r2SCAN meta-GGA gives the (0 1 0) surface of ordered W0.5Mo0.5 [Amm2, orthorhombic] (6.7 Å film) (remark: doubtful) an average DOS within approximately ±0.2 eV of the Fermi level of 0.941 states/eV per atom.
r2SCAN meta-GGA gives the (11-20) surface of HfPd4Al3 [R-3m, rhombohedral] (6.6 Å film) an average nearest-neighbour interatomic distance of 2.628 Å, a film thickness t from the outermost nuclear positions of 4.633 Å and a shortest interatomic contact of 2.545 Å.
r2SCAN+rVV10 predicts that tantalum at the tungsten position (Ta(W)) in TiNbWAl5 [P4/mmm, tetragonal] (1 in 4) has an average DOS within approximately ±0.4 eV of the Fermi level of 0.467 states/eV per atom.
r2SCAN meta-GGA predicts that Ca2Au3Ga4Al [P-4m2, tetragonal] has an average DOS within approximately ±0.4 eV of the Fermi level of 0.389 states/eV per atom.
PET-OMAD-S (machine-learned potential) predicts that Ba2In5AlGa2 [P-4m2, tetragonal] has an enthalpy of mixing ΔH_mix from the P-4m2 end members Ba2In5Al3 and Ba2In5Ga3 of -5.473 meV atom⁻¹.
r2SCAN meta-GGA gives a (110) film of MgHfZrAg (about 9 Å thick, with Zn for the outermost Ag) an electron work function of 3.77 eV.
optB86b-vdW predicts that Nb2CuC MAX phase has an average DOS within approximately ±0.4 eV of the Fermi level of 0.685 states/eV per atom.
r2SCAN+rVV10 predicts that a two-dimensional (2D) nanosheet of MoSeTe [Imm2, orthorhombic] (1 layer) has a CBM depth below vacuum of 3.96 eV.
GGA-PBEsol predicts that Nb5C2 [C2/c, monoclinic] has a frequency of the lowest Γ-point optical mode (negative values denote imaginary frequencies) of 88.19 cm-1.
HSE06 hybrid DFT gives Sr4Zn2AlSi5 [P-6m2, hexagonal] an average DOS within approximately ±0.4 eV of the Fermi level of 0.310 states/eV per atom.
vdW-DF-cx gives iridium at the titanium position (Ir(Ti)) in rutile TiO2 [P42/mnm, tetragonal] (1 in 8) (remark: doubtful: the moment doesn't fit the electron count, so bands are partly filled on this k-mesh) a net magnetic moment of the simulation cell (spin only) of 0.883 μB and a maximum local spin moment of 0.478 μB.
PET-OMat-S (machine-learned potential) predicts that vanadium at the tin position in Zn2SnSe4 [I-4, tetragonal] (1 in 5) has a ΔE_sub of -0.05 eV.
HSE06 hybrid DFT predicts that Fr3Bi [I4/mmm] has a length of lattice vector a of 9.624 Å, a ρ_calc of 6.542 g/cm^3, an average nearest-neighbour interatomic distance of 4.167 Å and a mean nearest-neighbour (NN) distance of bismuth for a coordination number of 8 of 4.167 Å.
HSE06 hybrid DFT predicts that W2Co2NiRh [C2] (remark: doubtful: it includes the strain energy of another functional's geometry) has a ΔH_f of 0.30 eV atom⁻¹.
OFR2 predicts that the (10-10) surface of Mg3NiIn3Ge2 [P-62m, hexagonal] (18.8 Å film) (remark: doubtful: it includes the strain energy of another functional's geometry) has a surface formation energy of 0.65 J/m^2.
MACE-MPA-0 (machine-learned potential) predicts that a neutral Pu vacancy in PuCl3 [P63/m] (24-atom cell, Pu-rich) has an E_f of 6.87 eV.
rev-vdW-DF2 gives ZnRe2O8 [P-3m1, trigonal] a ΔH_f of -1.63 eV atom⁻¹.
PBEsol+DMFT predicts that a (100) slab of Ti2In5 (about 10 Å thick, with Ga for the outermost In) has a computed electronic band gap of 0.00 eV.
r2SCAN meta-GGA gives Ni3RuCo4Si3Ge [Pm] an average volume per atom of 11.2 Å3/atom.
SevenNet-0 (machine-learned potential) predicts that ordered Mg0.625Zn0.375O [Pm, monoclinic] has an average volume per atom of 12.3 Å3/atom.
r2SCAN+SOC gives the (11-20) surface of IrAg2CuAl4 [P3m1, trigonal] (6.3 Å film) (remark: doubtful: the cells may differ in a second way, such as a distortion that only some of them made, so their differences needn't come from the stated change) an electron work function of 4.64 eV.
HISS predicts that osmium at the iron position (Os(Fe)) in FePd5Au2 [I4/mmm, tetragonal] (1 in 4) has an average DOS within approximately ±0.4 eV of the Fermi level of 0.426 states/eV per atom, a spin polarisation near the Fermi level of 0.80 %, a net magnetic moment of the simulation cell (spin only) of 0.240 μB and a maximum local spin moment of 3.943 μB.
DFT-LDA predicts that YAlN2 [P4/mmm] (remark: doubtful: it includes the strain energy of another functional's geometry) has an enthalpy of mixing ΔH_mix from the Fm-3m end members YN and AlN of 492.4 meV atom⁻¹.
HSE06 hybrid DFT gives the (0001) surface of ScHf2Zr4 [R-3m, rhombohedral] (17.9 Å film) an average DOS within approximately ±0.2 eV of the Fermi level of 0.803 states/eV per atom.
r2SCAN+D3(BJ)-ATM gives tin at the arsenic position (Sn(As)) (site 1 of 2) in In2Al2PAs3 [Amm2, orthorhombic] (1 in 12) a ΔE_sub of 2.21 eV.
PET-MAD-S 1.6 (machine-learned potential) gives Ca4ZnCu5Al2 [Amm2, orthorhombic] an average volume per atom of 18.4 Å3/atom.
HSE06 hybrid DFT gives Sr4In3AuN4 [I4mm] a computed electronic band gap of 0.00 eV.
r2SCAN meta-GGA gives the (001) surface of Zr5Se4 [I4/m] (3.6 Å film) a CBM depth below vacuum of 3.42 eV.
DFT-LDA predicts that the (0 1 0) surface of Y3Ni2Si2 [Immm, orthorhombic] (8.1 Å film) has an electron work function of 3.42 eV.
mBEEF predicts that the (111) surface of Mn3Pt [Pm-3m] (4.1 Å film) (remark: doubtful: it includes the strain energy of another functional's geometry) has a surface formation energy of 2.49 J/m^2.
GGA-PBEsol gives antimony at the silicon position (Sb(Si)) (4-fold site) in PuPt2Si2 [Cmme, orthorhombic] (1 in 12) (remark: not the ground state) a length of lattice vector a of 5.974 Å, a lattice constant b of 5.987 Å, a lattice parameter c of 9.771 Å, a mean dopant-site bond length (CN = 4) of 2.577 Å and a ΔV/V (per-atom volumes) of 2.361 %.
optB86b-vdW gives the (11-20) surface of CuIrS2 [R-3m] (10.7 Å film) a CBM depth below vacuum of 5.13 eV.